Computed values

Fm-3m CaF2(110) on Pnma CaSnO3(100); r2SCAN+rVV10; interface separation energy 1.16 J/m^2; d_min (film–substrate) 2.23 Å; interface dipole -1.45 eV
R-3m CaCN2(01-12) on P6222 CrSi2(10-10); r2SCAN+rVV10; d_min (film–substrate) 1.91 Å